Lu1 Np1 O4 (P4/mmm) / HSE / computed direct gap Eg^dir 2.52 eV
GaPSe2S2 (P1) / HSE / computed direct gap Eg^dir 3.27 eV / computed energy gap including spin-orbit interaction 2.70 eV
CaHf(SO4)3 (R3c) / r²SCAN / computed direct gap Eg^dir 5.46 eV / computed energy gap including spin-orbit interaction 5.35 eV
C16H14OS (Pc) / HSE / computed direct gap Eg^dir 4.29 eV / computed energy gap including spin-orbit interaction 4.27 eV
CuHPO3·2H2O (P212121) / HSE / computed direct gap Eg^dir 4.39 eV
Co2 Cr3 K1 S8 (C2/m) / HSE / computed direct gap Eg^dir 1.99 eV
Fe1 H6 Mn1 Rb2 (P-3m1) / HSE / computed direct gap Eg^dir 3.09 eV
Hg2WO4 (C2/c) / r²SCAN / computed direct gap Eg^dir 2.33 eV / computed energy gap including spin-orbit interaction 2.17 eV
CsPb2PdBr8 (P-1) / HSE / computed direct gap Eg^dir 1.49 eV
Cu2MgTiS4 (I-42m) / HSE / computed direct gap Eg^dir 1.95 eV / computed energy gap including spin-orbit interaction 1.92 eV
Nb3 O24 P6 Rh1 (R3) / r²SCAN / computed direct gap Eg^dir 2.00 eV
ScAl3C3 (P63/mmc) / GW (G0W0@HSE06) / computed direct gap Eg^dir 2.65 eV / Z factor at the valence band edge 0.79 / quasi-particle pole strength at the conduction band bottom 0.80
Ca3 O7 Zr2 (Cmcm) / HSE / computed direct gap Eg^dir 5.04 eV / computed energy gap including spin-orbit interaction 5.04 eV
Np1 O6 Pb2 Pt1 (C2/m) / HSE / computed direct gap Eg^dir 2.17 eV
C12H13CuNO3 (P-1) / HSE / computed direct gap Eg^dir 2.99 eV
Br3 Li1 Zn1 (P21/m) / HSE / computed direct gap Eg^dir 4.74 eV / computed energy gap including spin-orbit interaction 4.62 eV / computed lowest direct energy gap with spin–orbit effects 4.62 eV
RbHg2MnCl8 (P-1) / HSE / computed direct gap Eg^dir 2.29 eV / computed energy gap including spin-orbit interaction 2.18 eV
K2FeNpO6 (Fm-3m) / HSE / computed direct gap Eg^dir 2.43 eV / computed energy gap including spin-orbit interaction 2.26 eV
O6 Sn2 Ti1 (P42/mnm) / HSE / computed direct gap Eg^dir 3.54 eV / computed energy gap including spin-orbit interaction 3.54 eV / computed lowest direct energy gap with spin–orbit effects 3.54 eV
Tl2PbI4 (C2/m) / r2SCAN+rVV10 / computed direct gap Eg^dir 2.07 eV / computed energy gap including spin-orbit interaction 1.52 eV
C14H11ClN2O4S (P21) / HSE / computed direct gap Eg^dir 4.40 eV / computed energy gap including spin-orbit interaction 4.38 eV
Ba4 Fe1 O8 Ru1 (Cmmm) / HSE / computed direct gap Eg^dir 2.20 eV
K2 Mg1 Si1 Te4 (I-42m) / HSE / computed direct gap Eg^dir 1.97 eV / computed energy gap including spin-orbit interaction 1.81 eV / computed lowest direct energy gap with spin–orbit effects 1.93 eV
Br8 Cu3 Ni1 (C2/m) / HSE / computed direct gap Eg^dir 1.76 eV